First-principles data

Formula & Space group & Functional & Average electron effective mass [mₑ] \\
\hline
La6AgAuO12 & C2/m, No. 12 & PBEsol+D3(BJ) & 1.88 \\
Zn2HgS3 & P1, No. 1 & r2SCAN+D3(BJ) & 0.19 \\